At the vdW-DF-cx level, I on the Cl site in Cl6MnRb2 (space group Fm-3m, cubic) (1 in every 24 substituted) shows a computed widest gap near the Fermi level of 0.698 eV and a computed gap between filled and empty levels of 0.698 eV.
At the r2SCAN level, a (11-20)-oriented wurtzite indium bismuthide surface (film thickness 7.1 Å) shows an ionization energy of 4.68 eV.
According to r2SCAN, a neutral vacancy on the Te sublattice (next to 4 Tl and 2 Zr) in Te4Tl4Zr (space group C2/m, monoclinic) (pure-element reservoirs, 27-atom supercell) has a formation energy of 2.29 eV.
At the r2SCAN level, a (11-20)-oriented BGa2P3 surface (space group P3m1, trigonal) (film thickness 5.4 Å) shows an electron affinity of 5.24 eV.
At the PET-OMat-S (machine-learned potential) level, Nb5VCoRh (space group Pmm2) shows a bulk modulus of 193 GPa.
At the r2SCAN+SOC level, Ga on the Al site (next to 3 Al, 2 Ni and 3 Pt) in Al4Cu2Ni3Pt (space group P3m1, trigonal) (1 in every 16 substituted) (remark: doubtful: it includes the strain energy of another functional's geometry) shows a substitution energy of 0.43 eV.
At the r2SCAN level, AuIn (space group P6_3/mmc, hexagonal) shows a lattice constant a of 4.267 Å, a lattice constant c of 5.663 Å, a density of 11.59 g/cm³, a mean distance to the nearest neighbour of 2.837 Å and a mean distance from In to its 6 nearest neighbours of 2.842 Å.
At the PBEsol level, a (110)-oriented MoTiV2 surface (space group F-43m, cubic) (film thickness 8.6 Å) shows a work function of 4.64 eV.